[ωB97M-V//ωB97X-D3(BJ)] the reactant complex of the gas-phase protolysis MoF6 + (CH3)2NNH2 → Mo(CH3N(CH3)NH)F5 + HF, singlet (remark: not checked against measurements): enthalpy at 298 K relative to the separated reactants = -66.7 kJ/mol